DFT results

## ordered Hf0.5Zr0.5O2 (space group Pc, monoclinic), (F_O + Ta_Hf) complex, polar orthorhombic phase, Hf and Zr in alternate (001) planes, charge -2, on the O site with 2 Hf at 2.13 to 2.25 Å and 2 Zr at 2.13 to 2.26 Å, atom: F with 2 Zr at 2.15 to 2.35 Å, 1 Hf at 2.18 Å and 6 O at 2.46 to 2.78 Å, part of the defect
HSE06 ΔSCF on r2SCAN geometries results
remark: such values missed their lab check, which had only other elements
F 1s core-level binding energy shift relative to substitutional F on the O site in charge state +1: -0.70 eV